Calculated properties

| Crystal | Space group | System | Functional | Remark | Result |
|---|---|---|---|---|---|
| anatase TiO2 with 1 Zr for Ti in 8 formula units | - | (101) film at +2% biaxial strain, space group P1 | HSE06 on r2SCAN+rVV10 geometries | not checked against measurements | theoretical band gap 3.74 eV |
| zirconium nickel silicide Zr2Ni3Si4 | Cmce | DFT-r2SCAN optimised structure, a_0 < c_0 < b_0 | r2SCAN + spin-orbit coupling | - | ballistic conductance per area (across the (001) plane) 0.373 ×10¹⁵ S/m²; ballistic conductance per area (across the (100) plane) 0.436 ×10¹⁵ S/m²; ballistic conductance per area (across the (010) plane) 0.242 ×10¹⁵ S/m²; ballistic conductance per area (across the (110) plane) 0.426 ×10¹⁵ S/m²; ballistic conductance per area (across the (101) plane) 0.417 ×10¹⁵ S/m²; ballistic conductance per area (across the (011) plane) 0.356 ×10¹⁵ S/m² |
| amorphous InGaZnO4 of low density (4.75 g/cm³) | - | O atom (bonded to 1 In and 2 Zn; 3.53 Å from the defect) at an O vacancy holding one H (charge -1; as H on metal; the missing O was bonded to 2 In and 1 Ga; nearest metals Ga at 1.9 Å, In at 2.0 Å, In at 3.1 Å, Zn at 3.1 Å and In at 3.8 Å) | LAK on r2SCAN geometries | such values missed their lab check; a learned potential made the glass; it may ionize in a larger cell; metals trap two of the electrons, and in HSE06 such forms are almost never as stable as charge +1 | quadrupole coupling C_Q of ¹⁷O 4.27 MHz |
| clean Co(0001) | - | ordered monolayer of the sulfonic acid C4H10O3S (R-SO3H → RSO3* + ½ H2, R = butyl), 3.81 molecules per square nanometre, with 1 in the computational cell | r2SCAN+rVV10 on rev-vdW-DF2 geometries | this kind of calculation missed its lab check; such changes were mostly too negative | change in work function on coating -0.60 eV |
| P21/c Hf0.5Zr0.5O2 with 18.8% of the cations replaced by Sn | - | zero external stress, random alloy modelled by one Hf13Zr13Sn6O64 SQS | r2SCAN+rVV10 | not checked against measurements | Hill bulk modulus 186 GPa; Hill shear modulus 76 GPa |
| a-InGaZnO (In:Ga:Zn = 10:1:1) | - | O atom (bonded to 2 In and 1 Ga; 2.94 Å from the defect) at interstitial H (charge +1; as a hydroxyl; nearest metals Ga at 2.4 Å, In at 2.6 Å, In at 2.9 Å, In at 3.1 Å and In at 3.3 Å) | HSE06 on r2SCAN geometries | such values missed their lab check; a learned potential made the glass; includes a lasting rearrangement of the glass | quadrupole coupling C_Q of ¹⁷O 5.04 MHz |
| an isolated pair of neutral S and Pb atoms | - | lowest electronic state found, head-on collision, by centre-of-mass energy | scalar-relativistic r2SCAN | not checked against measurements; lacks spin-orbit coupling, which matters here | distance of closest approach (at 1 eV) 1.771 Å; distance of closest approach (at 3 eV) 1.714 Å; distance of closest approach (at 10 eV) 1.581 Å; distance of closest approach (at 30 eV) 1.380 Å; distance of closest approach (at 100 eV) 1.102 Å |
| zinc-blende Ge0.5Si0.5 | - | nitrogen in an interstitial position, ordered model, q = -1, n_def = 1×10²⁰ cm⁻³, without phonon-carrier scattering | PBEsol (partly with r2SCAN force constants) + T-matrix and Boltzmann transport | the same calculation in r2SCAN missed its lab check on dopants that give free carriers; from a small supercell, whose images affect the defect strongly; the real, disordered material conducts heat much less well | reduction of the lattice thermal conductivity at 300 K 64 %; added thermal resistivity at 300 K 16 m K/kW |
| gas-phase dissociation Si(NMe2)3(OMe) → Si(NMe2)2(OMe) + NMe2 | - | - | r2SCAN-D4//ωB97X-D3(BJ) | not checked against measurements | bond dissociation energy at 0 K 3.88 eV |
| F dopant at the O site of amorphous Ga-Zn-O with cation ratio Ga:Zn = 5:1 | - | charge -1, as a fluoride ion, with two electrons trapped near it, with F bonded to Ga at 1.92 Å, Ga at 2.16 Å | DFT-r2SCAN | a learned potential made the glass; the ion has left its site, so it's more like an interstitial near a neutral vacancy | highest harmonic wavenumber of the defect's atoms, with the host held 391 cm-1; Bader charge of that F -0.80 e |
| gas-phase dissociation Si(NMe2)3(OH) → Si(NMe2)3 + OH | - | - | PBE0-D3(BJ)//ωB97X-D3(BJ) | not checked against measurements | bond dissociation energy at 0 K 5.47 eV |
| gas-phase dissociation MoO2(OMe)2⁻ → MoO(OMe)2 + O⁻ | - | - | ωB97M-V//ωB97X-D3(BJ) | not checked against measurements; unsure, as CCSD(T) disagrees; a ground state's spin is unsure | dissociation energy at 0 K 6.31 eV |
| the aqueous equilibrium [PO2(OH)2]⁻ ⇌ [PO3(OH)]²⁻ + H⁺ | - | - | r2SCAN-D4/SMD//B3LYP-D4 with 12 explicit outer waters | the same calculation in ωB97M-V/SMD missed its lab check; the method's mean absolute error on like measurements is 2.6 log units | pKa at 25 °C 4.9 |
| AlN(0001) with θ(NH2) = 0.75 and θ(NH3) = 0.25 per top-layer Al atom | - | dicarbonyl(cyclopentadienyl)(ethyl)ruthenium adsorbed, 1.00 nm² surface unit cell | transition-state theory on ωB97M-V//r2SCAN+rVV10 | not checked against measurements; the polar slab has an unscreened field | Arrhenius activation energy of molecular desorption (250 °C) 0.60 eV; log10 of the rate constant of molecular desorption in s⁻¹ (150 °C) 10.5; log10 of the rate constant of molecular desorption in s⁻¹ (250 °C) 11.9; log10 of the rate constant of molecular desorption in s⁻¹ (350 °C) 12.8 |
| diamond cubic silicon | - | pair made of substitutional gold and substitutional nitrogen, charge 0, C3v symmetry, local vibrational mode: the only one, 2-fold degenerate | DFT-r2SCAN | the ground state's spin is unsure; another spin is lower in r2SCAN | harmonic wavenumber 645 cm-1; harmonic wavenumber (64-site cell, one k-point) 630 cm-1; harmonic wavenumber (¹⁵N in place of ¹⁴N at the defect's N) 629 cm-1 |
| monoclinic ZrO2(-111), hydroxylated (4.5 bridging OH per nm²) | - | HfCl4 adsorbed on a full inhibitor layer of (dimethylamino)trimethylsilane (bound by SiMe3(NMe2) + H* → SiC3H9* + C2H7N; 3.0 per nm²), 1.33 nm² surface unit cell, gas-phase pressure of 10 Pa | transition-state theory on HSE06-D3(BJ)//r2SCAN+rVV10 | not checked against measurements; with estimated vibrations | log10 of the equilibrium fractional coverage by the intact molecule, ignoring reactions (250 °C) -9.0 |